ordered Sn0.4Si0.6 [Cm, No. 8] by r2SCAN (remark: doubtful: the average over energy may be far from the value at the Fermi level itself, and can even change the other way) => density of states within about 0.4 eV of the Fermi level 0.061 states/eV per atom
Zr2FePtSb2 [I-42d, No. 122], neutral Fe(i) defect, supercell size: 24 atoms by r2SCAN (remark: doubtful) => net spin moment of the cell 2 μB, largest spin moment on one atom 2.061 μB
Zr2Pt3Si4 [Cmce, No. 64] by PBEsol => calculated band gap 0.00 eV
TaRuRhNi [Pmmm, No. 47], Pt(Ru) defect, site fraction 1/8 by r2SCAN => substitution energy -0.92 eV
Hf2SnSe5Te [Cm, No. 8], two-dimensional (2D) nanosheet, number of layers: 1 by LDA (remark: doubtful) => work function 5.64 eV
YWN3 [R3c, No. 161] by r2SCAN => lattice constant a 5.544 Å, lattice constant c 13.77 Å
LaZnIn [P63mc], Ag substituting for Zn, 1 in 8 by SevenNet-l3i5 (machine-learned potential) => substitution energy 0.18 eV
AuCuGa2O4 [P-6m2, No. 187] by r2SCAN => calculated band gap 0.68 eV
BeZn3Te4 [I-42m, No. 121], P(Te) defect, site fraction 1/16 by r2SCAN => calculated widest gap near the Fermi level 2.252 eV, calculated gap between filled and empty levels 0.000 eV
NaHF2(001) surface [Pnnm, No. 58], 6.9 Å thick by SCAN (remark: doubtful: it includes the strain energy of another functional's geometry) => surface energy 0.36 J/m2
LaYRuCu, (110) film, about 7 Å thick by HSE06 => work function 3.18 eV
Hg2MnTcF12 [C2/m, No. 12] by r²SCAN+D3(BJ) => volume 13.1 Å³/atom
Ir3Cu2(0001) surface [R-3m, No. 166], 10.7 Å thick by PBEsol => surface energy 2.56 J/m2
γ-Ni, Sn(Ni) defect, site fraction 1/27 by PBEsol => density of states within about 0.4 eV of the Fermi level 1.501 states/eV per atom, spin polarisation near the Fermi level -58.32 %, largest spin moment on one atom 0.640 μB
KZnSb(11-20) surface [P6_3/mmc, No. 194], 6.7 Å thick by PBEsol => ionization potential 3.94 eV
Ba6Ni5O15 [R32, No. 155] by HSE06 => calculated widest gap near the Fermi level 2.422 eV, calculated gap between filled and empty levels 2.422 eV, largest spin moment on one atom 1.700 μB
Ca4MgTe5 [R-3m], neutral Ca vacancy (site 2 of 2), 30-atom cell by r2SCAN => calculated widest gap near the Fermi level 1.971 eV, calculated gap between filled and empty levels 0.000 eV
Fe4CoPdNi2 [I4mm] by r2SCAN => bulk modulus 181 GPa
K2CuSb [Cmcm], S substituting for Sb, 1 in 8 by r2SCAN => calculated widest gap near the Fermi level 0.948 eV, calculated gap between filled and empty levels 0.000 eV
HfCo6Zn5, (010)-oriented film, approximately 12 Å thick, {110} in cubic notation, with indium replacing the outermost zinc by HSE06 (remark: doubtful) => work function 4.28 eV
Cd3S2Te(10-10) surface [P6_3mc, No. 186], 7.4 Å thick by r2SCAN => surface energy 0.28 J/m2
La2Ru3Ni [R-3m, No. 166], neutral V(Ni) defect, 24-atom cell, chemical potentials of the pure elements by r2SCAN => formation energy 1.39 eV
Sc2Pt3Al [R-3m, No. 166], neutral O(i) defect, supercell size: 24 atoms by r2SCAN => density of states within about 0.4 eV of the Fermi level 0.433 states/eV per atom
Ca3Mg2Ga [C2/m, No. 12], Li(Ga) defect, site fraction 1/6 by HSE06 (remark: doubtful: it includes the strain energy of another functional's geometry) => substitution energy 0.77 eV